RbGaAl2As2Te2 in I-4m2 / HSE06+D3 / volume 27.1 Å³/atom